α-quartz SiO2(0001) at a coverage of 9.7 F nm⁻², etch step (*O)SiF3 + HF(g) + NH3(g) → *OH + NH3(g) + SiF4(g) (HF breaking the last Si-O back bond, with NH3 as the proton's relay; once the site has reacted with 1 HF), 1.44 nm² surface cell / HSE06-D3(BJ)//r2SCAN+rVV10 (remark: one edge is a state of the slab's back) / calculated gap between the highest occupied and lowest unoccupied levels of the thin slab before reaction, including surface states: 7.73 eV / slab HOMO energy vs. vacuum before the reaction step: -10.20 eV / lowest unoccupied level of the slab relative to the vacuum level before reaction: -2.46 eV / calculated electronic gap of the thin product slab (surface states included, no gas-phase products present): 7.66 eV / vacuum-aligned highest occupied level of the product slab, free of gaseous products: -9.96 eV / E_LUMO − E_vac of the slab (after the step, any gaseous product desorbed): -2.30 eV